Simulation summary

[HSE] tetragonal Na2Se4SiZn (space group No. 82): enthalpy of formation = -0.93 eV/atom